DFT results

formula  symmetry  case  method  remark  result
alpha-quartz SiO2  P3221  As on Si's site next to N on O's site, charge 0, atom: N with 1 As at 1.66 Å and 1 Si at 1.67 Å, part of the defect  PBEsol ΔSCF on r²SCAN geometries  such values missed their lab check  N 1s core-level binding energy shift relative to substitutional N on the O site in charge state -1 2.83 eV
(0001) face of beta-Si3N4 bearing 6.0 NH2 and 6.0 NH species per square nanometre  -  N atom (in ClH7HfN3Si; bonded to 2 H and Hf; accepting an H bond from N) of the adsorbed product of the step Hf-N-H* + SiH2Cl2 → Hf-N-SiH2Cl* + HCl (earlier: HfCl4 binds at N-H and loses Cl as HCl, then NH3 replaces the grafted group's Cl with NH2, releasing HCl (three times)), adsorbate coverage of 0.67 per nm²  r²SCAN ΔSCF on r²SCAN+rVV10 geometries  not checked against measurements; the product may have lower forms  N 1s core-level shift with respect to N bound to 3 H atoms in gaseous NH3 -4.28 eV; initial-state contribution to the N 1s core-level shift relative to N bonded to 3 H in gas-phase NH3 -1.59 eV; N 1s final-state shift (screening part only) vs. N bonded to 3 H in NH3(g) -2.69 eV